DFT results

Within transition-state theory on rev-vdW-DF2//r2SCAN+rVV10, 3-hexyne adsorbed on clean Cu(111) surface (cell footprint 0.88 nm², gas pressure set to 10 Pa) (remark: this method missed its lab check on desorption) is found to have a log10 θ<sub>eq</sub> of the intact molecule at 250 °C, neglecting reactions of -1.1.